Computed values

Calculations on SnSi6C (Cm, monoclinic) with GGA-PBEsol yield a volume of 18.3 Å³ per atom.